According to DFT (LDA), the (100) surface of Zr4NS in I41md (7.9 Å film) has a calculated energy band gap of 0.0 eV.

According to hybrid DFT (HSE06), HCoOCl in P63mc has an E$_f$ of -1.3 eV per atom.

At the hybrid DFT (HSE06) level, GeSi$_5$ (010) in P2$_1$/m, #11 (hydrogen-terminated film, 7.7 Å thick) shows a CBM depth below vacuum of 3.2 eV.

At the DFT (PBEsol) level, Co2Pd3 in R-3m shows a magnetic moment of 0.9 Bohr magnetons per atom.

At the MACE-MPA-0 (machine-learned potential) level, the (100) surface of PrCu2Sn2 in P4/nmm (6.6 Å film) shows a specific surface energy of 0.9 J/m2.

At the DFT (LDA) level, Ge$_2$Te$_2$S in Cmc2$_1$, #36 shows a near-Fermi-level density of states (DOS, window half-width ≈ 0.2 eV) of 0.403 states/eV per atom.

At the DFT (r2SCAN) level, the point defect C$_{i}$[0] in Mg$_5$Y in R32, #155 (24-atom host supercell, Mg-rich regime) shows a formation energy E$_f$ of 0.4 eV.

According to HSE03, WPt$_2$ in Cmcm, #63 has a calculated energy band gap of 0.0 eV.

According to DFT (PBEsol), the point defect Pd$_{Cu}$ in SrAgCu in I$\bar{4}$m2, #119 (site fraction 1/10) has a near-Fermi-level density of states (DOS, window half-width ≈ 0.4 eV) of 0.394 states/eV per atom.

At the DFT (LDA) level, Cs$_2$GeF$_2$Cl$_4$ (100) in I4/mmm, #139 (10.5 Å slab) shows an E$_{vac}$ − E$_{VBM}$ of 6.7 eV.

At the hybrid DFT (HSE06) level, Li$_2$AcBS$_4$ (100) in I$\bar{4}$2m, #121 (6.3 Å slab) shows a specific surface energy of 0.7 J/m2.

At the r²SCAN+SOC level, Sn substituting for Al (next to 4 Al and 8 Pt) in Pt4CuAl3 in C2/m (1 in 12) (remark: doubtful: it includes the strain energy of another functional's geometry) shows a substitutional energy of 2.6 eV.

According to MGGAC, the (10-10) surface of Li3PrSb2 in P-3m1 (3.9 Å film) has an E$_{vac}$ − E$_{VBM}$ of 2.9 eV.

According to PBEsol+D3(BJ), LaUAs$_2$ (110) in P4/mmm, #123 (8.8 Å slab) (remark: doubtful: it includes the strain energy of another functional's geometry) has a specific surface energy of 1.3 J/m2.

According to HSEsol+SOC, the (110) surface of LaYPdCu in F-43m (10.0 Å film) (remark: doubtful) has a near-Fermi-level density of states (DOS, window half-width ≈ 0.2 eV) of 0.583 states/eV per atom.

According to hybrid DFT (HSE06), Mg2GeO4 in Fd-3m has an E$_f$ of -2.5 eV per atom.

According to DFT (r2SCAN), the point defect Co$_{Al}$ in RbAlC$_2$O$_6$ in R$\bar{3}$, #148 (site fraction 1/4) has an a-axis lattice constant of 4.752 Å, a unit cell dimension c of 18.96 Å, an average distance from the dopant site to its 6 nearest neighbors of 1.982 Å and an atomic volume change ΔΩ/Ω$_0$ of 1.450 %.

According to HISS, Na$_2$ZnSiSe$_4$ (100) in I$\bar{4}$, #82 (16.6 Å slab) has an E$_{vac}$ − E$_{VBM}$ of 6.7 eV.

At the DFT (PBEsol) level, Mn$_3$FePt$_2$Al$_6$ in I4mm, #107 shows a near-Fermi-level density of states (DOS, window half-width ≈ 0.4 eV) of 0.683 states/eV per atom, a spin polarisation in the vicinity of the Fermi level of -52.40 %, a largest local spin magnetic moment μ$_{spin}$ of 1.680 Bohr magnetons and a mixing energy relative to Fe$_2$PtAl$_3$ and Mn$_2$PtAl$_3$ in the P4/mmm structure of 3.725 meV/atom.

At the DFT (r2SCAN) level, a (11-20) film of LaAl2Ge2 (about 8 Å thick) shows a near-Fermi-level density of states (DOS, window half-width ≈ 0.2 eV) of 0.511 states/eV per atom.

At the DFT (PBEsol) level, Co$_4$CuNi$_3$P$_4$ in I$\bar{4}$2m, #121 shows an E$_f$ of -0.5 eV per atom.

According to hybrid DFT (HSE06), the point defect Pt$_{Pd}$ (12-fold site) in La$_3$Pd$_5$Si in C2/m, #12 (site fraction 1/20) has a near-Fermi-level density of states (DOS, window half-width ≈ 0.4 eV) of 0.394 states/eV per atom.

At the DFT (r2SCAN) level, Cs$_2$ZnF$_5$ in P4/mmm, #123 shows an E$_f$ of -2.5 eV per atom.

At the DFT (PBEsol) level, the (100) surface of Ti2BN in Cmcm (4.7 Å film) shows a work function of 3.8 eV.

At the DFT (r2SCAN) level, Pd$_5$CuGa$_6$ (010) in Cmmm, #65 (13.0 Å slab) shows a specific surface energy of 0.9 J/m2.

According to optPBE-vdW, Ti3Ru2Cu in P4/mmm has a near-Fermi-level density of states (DOS, window half-width ≈ 0.4 eV) of 0.696 states/eV per atom.

At the WC level, PtSeTe in P3m1 shows a near-Fermi-level density of states (DOS, window half-width ≈ 0.4 eV) of 0.366 states/eV per atom.

At the PET-MAD-S 1.6+D3(BJ) (machine-learned potential) level, SrIn$_2$N$_2$ in P6$_3$/mmc, #194 shows an atomic volume of 17 Å3/atom.

At the PBEsol0 level, Sn$_3$Ge$_3$Si$_{10}$ in Cm, #8 shows a calculated width of the largest electronic gap close to E$_F$ of 1.121 eV and a calculated gap between the highest occupied and lowest unoccupied levels of 1.121 eV.

According to DFT (r2SCAN), the (100) surface of Cs2VF4 in I4/mmm (10.6 Å film) (remark: not the ground state) has a calculated energy band gap of 0.8 eV.

At the SevenNet-l3i5 (machine-learned potential) level, TiCoAs in Pnma shows an E$_f$ of -0.8 eV per atom.

According to BEEF-vdW, a neutral vanadium-on-W antisite (site 3 of 3) in V$_2$W$_3$CN$_4$ in P3m1, #156 (40-atom supercell, referenced to the pure elements) (remark: doubtful: it includes the strain energy of another functional's geometry) has a formation energy E$_f$ of -2.8 eV.